Task: estimate the rVV10 result for ZnSeO4 (space group I41/a).
Answer: bulk modulus 52 GPa